Co2Fe3 (C2/m), +2.4% (001) biaxial strain / DFT-HSE06 / volume: 12.3 Å³/atom